At the HISS level, a vacancy of Ca in CaF2 [Fm-3m] (net spin 1 μB at charge -1 and 0 μB at charge -2) (remark: such values missed their lab check) shows a vertical emission energy if radiative (electron capture at charge -1) of 4.16 eV, a vertical photoionization energy (electron release from charge -2) of 10.14 eV, a vertical emission energy if radiative (hole capture at charge -2) of 0.46 eV and a vertical photoionization energy (hole release from charge -1) of 6.43 eV.

According to r²SCAN+rVV10, the reaction Zn-O + H2O → Zn-OH + H-O of one molecule with one Zn-O bond in ZnSnO3 in non-crystalline form (at one 2 Å bond chosen for a low-energy saddle point, where the Zn under attack has 4 O neighbours and the leaving O has 2 Zn and 1 Sn, its other bonds lying at 97° and 125° to this one) (remark: barely checked against measurements; a learned potential made the glass; other bonds change too; probably about 0.2 eV too low, to judge by coupled cluster on molecules; the search is unsure in glasses with a metal; includes a lasting rearrangement of the glass) has a transition-state energy (relative to the free gas and the empty glass) of 0.12 eV.

At the r²SCAN+rVV10 level, the reaction O-H* + POCl3 → O-POCl2* + HCl (first ligand exchange) on α-cristobalite SiO2(101) with 4.9 single silanols per nm² (1.63 nm² cell) (remark: so low a frequency is only rough) shows a lower bound on the transition state's imaginary frequency of 191 cm-1.

At the PBEsol ΔSCF on r²SCAN+rVV10 geometries level, a C atom (in C12H9Co2O6; bonded to O and Co, and to Pt of the surface; one of 4 alike) of reacted dicobalt hexacarbonyl tert-butylacetylene (split into C12H9Co2O6 (on Pt) and H (on Pt)) on adsorbate-free Pt(111) (adsorbate coverage of 0.94 per nm²) (remark: not checked against measurements; other products may be lower) shows a core-level C 1s binding-energy shift (relative to C bonded to O and Co in gaseous CCTBA, a mean over 6 such atoms, after adding the adsorbate-free surface's work function) of -1.63 eV.